First-principles data

## Pu₂AcRb₃S₆ (space group #12)
r²SCAN+rVV10 results
average QTAIM atomic volume of Rb: 28.3 Å³
average QTAIM atomic volume of Ac: 24.9 Å³
average QTAIM atomic volume of Pu: 21.2 Å³
average QTAIM atomic volume of S: 34.2 Å³

## AgNaS₅ (space group #13)
r²SCAN+rVV10 results
average QTAIM atomic volume of Na: 9.5 Å³
average QTAIM atomic volume of Ag: 22.3 Å³
average QTAIM atomic volume of S: 26.1 Å³

## ThMgAsN (space group R-3m)
r2SCAN results
average QTAIM atomic volume of Th: 20.7 Å³
average QTAIM atomic volume of Mg: 6.4 Å³
average QTAIM atomic volume of As: 37.9 Å³
average QTAIM atomic volume of N: 16.3 Å³

## Cs3AlTe3 (space group P21/c)
r²SCAN+rVV10 results
average QTAIM atomic volume of Cs: 41.9 Å³
average QTAIM atomic volume of Al: 8.5 Å³
average QTAIM atomic volume of Te: 58.4 Å³